Computed values

optB88-vdW gives InSbTe3 (R3m, #160) (under +4.5% shear between [1-100] and [0001]) a density of states within about 0.2 eV of the Fermi level of 0.122 states/eV per atom, an energy relative to the unstrained cell of 1.016 meV/atom and a shear stress of 0.236 GPa.
HSE06 gives AgInZrTe3 (P21/m) a calculated band gap of 0.38 eV.
MACE-MPA-0 (machine-learned potential) predicts that Rb2NaTa3O9 (P-3m1) has a volume of 13.2 Å³ per atom.
PET-OMat-S (machine-learned potential) gives Ti3CuN (P63/mmc, #194) an energy of formation of -0.71 eV per atom.
PBEsol+SOC gives Nb2CoNi3Si4 (C222, #21) a net moment of 0.08 μB per atom.
PET-MAD-S 1.6 (machine-learned potential) gives ZnPtSn (F-43m, #216) a bulk modulus of 101 GPa.
PBEsol gives Rb3SO4F (P-43m, #215) a bulk modulus of 30 GPa.
r²SCAN predicts that SnCSi (Imm2, #44) (under biaxial strain of +1.2% in the (001) plane) has a volume of 17.4 Å³ per atom.
r²SCAN gives TlMgInCl6 (P312, #149) a lowest optical phonon at the zone centre (negative if imaginary) of 39.97 cm⁻¹, a mean electronic relative permittivity of 2.989, a long-wavelength refractive index (mean over directions) of 1.729 and a birefringence (extraordinary less ordinary index) of -0.006.
SOGGA gives RuPtP (F-43m, #216) a lowest optical phonon at the zone centre (negative if imaginary) of 222.0 cm⁻¹.
r²SCAN gives Si2Se3S (Fmm2) (remark: doubtful: it relaxed to a cell whose proportions differ from the given one's by over 8%) a calculated band gap of 0.00 eV.
PBEsol predicts that CdHgZnSe3 (Imm2, #44) has a lowest optical phonon at the zone centre (negative if imaginary) of 26.72 cm⁻¹.
HSE06 gives BaSr3Zn2 (P4mm) an energy of formation of -0.10 eV per atom.
HSE06 predicts that V2Pt (Fmmm, #69) (lattice fixed to that of V2Ni) has a density of states within about 0.2 eV of the Fermi level of 0.663 states/eV per atom and a mean Fermi velocity of 4.928 10⁵ m/s.
sX-LDA predicts that TlSbF6 (C2/m, #12) (under biaxial strain of -0.5% in the (001) plane) has a calculated smallest direct gap of 5.027 eV.
r²SCAN+SOC predicts that SrLaS2F (P4/nmm, #129) has a hole mass (harmonic mean over directions) of 1.467 m_e.